First-principles data

Task: estimate the DD-PBE0 on HSE06 geometries result for Ta on Al's site in α-Al2O3 (space group R-3c) (charge -3, spin 1/2, about C1 symmetry, nucleus: Al with 5 O at 1.82 to 2.10 Å, 2.52 Å from the atom with the most spin) (remark: this charge is never the stable one).
Answer: quadrupole coupling constant C_Q(²⁷Al) -9.06 MHz and Voronoi spin population of the atom 0.037 electrons

Task: estimate the HSE06 result for the (O(N) + Ti(Al)) complex in wurtzite AlN (space group P6_3mc, No. 186) (charge 0, spin 1, about Cs symmetry, nucleus: Al with 4 N at 1.84 to 1.90 Å, 3.16 Å from the atom with the most spin, mean of 2 alike).
Answer: quadrupole coupling constant C_Q(²⁷Al) -3.58 MHz, asymmetry of the EFG tensor 0.67, Voronoi spin population of the atom 0.007 electrons, integrated s spin density inside the atomic PAW sphere 0.003 electrons and p-orbital spin population in the atom's PAW sphere 0.003 electrons